compound & system & functional & remark & electron injection barrier at the electrode from which the polarization points away [eV] & φ$_{Bn}$ at the interface where P points from the film into the electrode [eV] & Schottky barrier for holes Φ$_{Bp}$ (P away from the contact) [eV] & E$_F$ − E$_V$ at the interface that the polarisation points towards [eV] \\
\hline
W(001)/Pca2_1-Hf$_{0.5}$Zr$_{0.5}$O$_2$(001)/W(001) junction in short circuit & film: 8 cation layers, ordered alloy, single domain, electrodes: BCC W strained to film, interfaces: abrupt, polarization reference: cubic fluorite & spin-polarized r2SCAN+rVV10 on geometries relaxed without spin & the same calculation in HSE06 missed its lab check; the electrode is strained by up to 5.2% & 1.41 & 1.62 & 3.19 & 2.98 \\